First-principles data

| formula | symmetry | functional | mean distance from Li to its 15 nearest neighbours [Å] |
|---|---|---|---|
| As1 Cu1 Li1 Na1 | Ama2 | PBEsol | 3.157 |